r²SCAN predicts that monoclinic ZnIn$_2$Te$_2$Se$_2$ (space group C2) has a formation energy per atom of -0.61 eV atom⁻¹.

r²SCAN+rVV10 gives tetragonal MnZnSe$_2$ (space group P$\bar{4}$m2) a formation energy per atom of -0.75 eV atom⁻¹.

optB88-vdW gives monoclinic InGaSSe$_2$ (space group Cc) a formation energy per atom of -0.61 eV atom⁻¹.

RPA@r²SCAN predicts that PbFCl-type LaSeF (space group P4/nmm) has a formation energy per atom of -3.20 eV atom⁻¹.